r²SCAN+rVV10 gives the band of the bend of OH bonded to Si (mixed with the Si-O stretch of OH bonded to Si; 2 modes per cell) at the reacting site after the step O-H* + SiH3(NiPr2) → O-SiH3* + HNiPr2 on SiO<sub>2</sub>(101) (α-cristobalite, 4.9 single silanols/nm²) (1.6 nm² cell) (remark: such values missed their lab check in r2SCAN+rVV10; the product may have lower forms) an intensity-weighted mean harmonic frequency of 873 cm-1.